formula  symmetry  system  theory  remark  result
orthorhombic W2B3  Cmcm  -  PBEsol  -  V/N 9.3 Å3/atom
tetragonal ordered VCuAl0.5In0.5  P4/nmm  m/n superlattice, m = 2, n = 2  r2SCAN  -  theoretical density 7.176 g/cm³; mean distance to the closest neighbouring atom 2.558 angstrom; cell length a 3.123 angstrom; lattice parameter c 17.59 angstrom; Al–neighbour distance averaged over the 14 closest atoms 2.786 angstrom; In–neighbour distance averaged over the 14 closest atoms 2.920 angstrom
hexagonal AlScTe2  P-6m2  m/n superlattice, m = 2, n = 2  PET-OMat-S (machine-learned potential)  -  shear modulus (VRH average) 26.84 GPa; VRH-averaged elastic modulus E 65.53 GPa; highest Γ-point phonon frequency of the simulation cell 261.2 cm-1; Hill-averaged Poisson ratio 0.221; polycrystalline longitudinal sound velocity 3.808 km s⁻¹; polycrystalline shear wave velocity 2.280 km s⁻¹
orthorhombic AuAgCa4N2  Amm2  m/n superlattice, m = 1, n = 1  PBEsol  -  E_f -0.76 eV atom⁻¹
trigonal Zn2Au2LuMg  P-3m1  -  SevenNet-l3i5 (machine-learned potential)  -  elastic constant C44 11.74 GPa; highest Γ-point phonon frequency of the simulation cell 219.0 cm-1; Hill-averaged Poisson ratio 0.401; polycrystalline longitudinal sound velocity 3.150 km s⁻¹; polycrystalline shear wave velocity 1.278 km s⁻¹; Debye temperature from elastic constants 161.2 K
tetragonal TaOF2  P4/mmm  -  HSE06  -  density of states within about 0.4 eV of the Fermi energy 0.340 states/eV per atom
monoclinic Ti4Cd2SiC  P2/m  m/n superlattice, m = 1, n = 1  WC  doubtful: it includes the strain energy of another functional's geometry  E_f -0.34 eV atom⁻¹
rhombohedral CrO2  R3m  -  HSE06  -  calculated E_gap 0.59 eV
orthorhombic ordered Ta0.5Nb0.5VCr  Imm2  m/n superlattice, m = 1, n = 1  OFR2  -  E_f -0.12 eV atom⁻¹
rhombohedral Fe3Ti2As2  R3m  -  RPA@r²SCAN  -  E_f -0.48 eV atom⁻¹
orthorhombic PbSe2  Pnnm  -  HSE06  -  cell length a 5.697 angstrom; cell length b 7.381 angstrom; lattice parameter c 4.588 angstrom; theoretical density 6.286 g/cm³; mean distance to the closest neighbouring atom 2.593 angstrom; avg. NN distance (Se) 2.353 angstrom
Nb4FeCu  P4/mbm  2 + 2 superlattice  PBEsol  -  E_f -0.01 eV atom⁻¹